DFT results

1. Ta2O5 (amorphous), reaction Ta-O + H2O → Ta-OH + H-O of one molecule with one Ta-O bond, state: pre-reaction complex, site: one bond selected for low TS energy, length: 2.06 Å, attacked Ta neighbours: 5 O, leaving O neighbours: 2 Ta, bond angle at leaving O: 139°: r2SCAN+rVV10 (remark: a learned potential made the glass; other bonds change too) q_Bader(attacked Ta) 2.92 e, Bader effective charge of the departing O atom -1.15 e, partial charge (Bader) on the molecule's O -1.29 e, net Bader charge on the transferring H 0.67 e